tetragonal Fe3Co4Pt2Ni (P4mm), neutral Ni vacancy defect (VNi), 40-atom cell by r²SCAN (remark: doubtful: the result may have an error that comes from the set-up or the analysis) -> average outward movement of the atoms coordinating the defect site -0.046 Å
monoclinic ordered In1.5Al1.5N2As (Cm), neutral N vacancy defect (VN) (next to 3 Al), 36-atom cell by r²SCAN -> average outward movement of the atoms coordinating the defect site 0.577 Å, maximum host-atom displacement 1.126 Å
Sc3GaN4 (C2/m), neutral N vacancy (next to 2 Ga and 4 Sc), 32-atom cell by r²SCAN -> average outward movement of the atoms coordinating the defect site 0.068 Å, maximum host-atom displacement 0.097 Å
tetragonal CaPd2Ag4 (I4/mmm), neutral Pd vacancy defect (VPd), 28-atom cell by r²SCAN -> average outward movement of the atoms coordinating the defect site -0.034 Å, maximum host-atom displacement 0.063 Å
AgP2VS6, neutral S vacancy defect (Va(S)) (site 1 of 3) in a sheet, 20-atom cell by GGA-PBEsol (remark: not the ground state; doubtful: a label or description may not fit the structure that was computed) -> average outward movement of the atoms coordinating the defect site -0.222 Å
Sn2Pt3SSe9 (P3m1), neutral Se vacancy (site 7 of 9), 45-atom cell by r2SCAN+D3(BJ) -> average outward movement of the atoms coordinating the defect site 0.024 Å, maximum host-atom displacement 0.621 Å
monoclinic Mo2Ru2CN (Pm), neutral Mo vacancy defect (VMo) (next to 2 C and 1 N), 36-atom cell by r²SCAN -> average outward movement of the atoms coordinating the defect site 0.055 Å, maximum host-atom displacement 0.124 Å
TiNbF6 (Fm-3m), neutral Ti-on-Nb antisite, 32-atom cell by r²SCAN -> average outward movement of the atoms coordinating the defect site -0.088 Å, maximum host-atom displacement 0.088 Å
orthorhombic Nb2Rh3Ni3 (Pmmm), neutral Rh-on-Ni antisite (RhNi) (next to 4 Nb, 4 Ni and 4 Rh), 32-atom cell by r²SCAN -> average outward movement of the atoms coordinating the defect site 0.028 Å, maximum host-atom displacement 0.044 Å
σ-nickel(II) pyrophosphate (P2_1/c), neutral P vacancy defect (VP), 44-atom cell by r²SCAN (remark: not the ground state) -> average outward movement of the atoms coordinating the defect site 0.210 Å, maximum host-atom displacement 0.359 Å
tetragonal Cs2ZnF5 (P4/mmm), neutral F vacancy defect (VF) (5-fold site), 32-atom cell by r²SCAN -> average outward movement of the atoms coordinating the defect site 0.213 Å, maximum host-atom displacement 0.247 Å
monoclinic ordered In0.625Al0.375As (Pm), neutral In vacancy defect (VIn) (site 1 of 5), 32-atom cell by GGA-PBEsol -> average outward movement of the atoms coordinating the defect site -0.358 Å, maximum host-atom displacement 0.449 Å
trigonal LiBa3Nb2O9 (P-3m1), neutral Ba vacancy defect (VBa) (site 1 of 2), 45-atom cell by r²SCAN -> average outward movement of the atoms coordinating the defect site 0.082 Å, maximum host-atom displacement 0.128 Å
rhombohedral Ti4Pt3NiGe4 (R3m), neutral Ge vacancy defect (VGe) (site 2 of 4), 36-atom cell by r²SCAN -> average outward movement of the atoms coordinating the defect site -0.008 Å, maximum host-atom displacement 0.054 Å
ThSiSe (I4/mmm), neutral Se-on-Si antisite, 30-atom cell by r²SCAN -> average outward movement of the atoms coordinating the defect site 0.147 Å, maximum host-atom displacement 0.553 Å
hexagonal MnCu4In (P6_3mc), neutral In-on-Cu antisite (InCu) (site 2 of 2), 36-atom cell by r²SCAN -> average outward movement of the atoms coordinating the defect site 0.087 Å, maximum host-atom displacement 0.122 Å
tetragonal MoIr5Al4 (P4/mmm), neutral Ir vacancy defect (VIr) (site 3 of 3), 40-atom cell by r²SCAN -> average outward movement of the atoms coordinating the defect site -0.040 Å, maximum host-atom displacement 0.128 Å
tetragonal HfTiGe (P4/nmm), neutral Ti-on-Hf antisite (TiHf), 24-atom cell by r²SCAN -> average outward movement of the atoms coordinating the defect site -0.038 Å, maximum host-atom displacement 0.039 Å
Mg14MnGa (P-6m2), neutral Mn-on-Mg antisite (next to 2 Ga and 10 Mg), 48-atom cell by r²SCAN -> average outward movement of the atoms coordinating the defect site -0.060 Å, maximum host-atom displacement 0.086 Å
tetragonal PuTe2 (plutonium ditelluride) (P4/nmm), neutral Te vacancy defect (VTe) (8-fold site), 24-atom cell by GGA-PBEsol -> average outward movement of the atoms coordinating the defect site -0.130 Å, maximum host-atom displacement 0.335 Å
Pt8Te (I4/mmm), neutral Pt vacancy (next to 10 Pt and 2 Te), 27-atom cell by r²SCAN -> average outward movement of the atoms coordinating the defect site -0.077 Å, maximum host-atom displacement 0.264 Å
BaCoF6 (R-3m), neutral Ba vacancy, 32-atom cell by r²SCAN -> average outward movement of the atoms coordinating the defect site 0.096 Å, maximum host-atom displacement 0.174 Å
rhombohedral LiSc2TaO6 (R3), neutral O vacancy defect (VO) (4-fold site), 70-atom cell by HSE -> average outward movement of the atoms coordinating the defect site 0.095 Å, maximum host-atom displacement 0.384 Å
tetragonal MgY2Rh (P4/mmm), neutral Rh vacancy defect (VRh), 32-atom cell by r²SCAN -> average outward movement of the atoms coordinating the defect site 0.003 Å, maximum host-atom displacement 0.024 Å